TiP (P63/mmc): calculated and measured properties

Lattice constant a. Calculations give 3.496 Å with PBE, 3.454 Å with PBEsol and 3.497 Å with r2SCAN. Experiment gives 3.487 Å (TiP type), 3.48 Å (AsTi type) and 3.499 Å (AsTi type).